According to PET-MAD-S 1.6 (machine-learned potential), In3As2Sb in No. 119 has a C44 of 32.16 GPa, a ν_VRH of 0.301, an estimated Vickers hardness (empirical correlation) of 3.531 GPa, a speed of sound (longitudinal, polycrystalline) of 3.831 km/s, an aggregate shear-wave velocity VS of 2.045 km/s and a Debye temperature from elastic wave velocities of 217.7 K.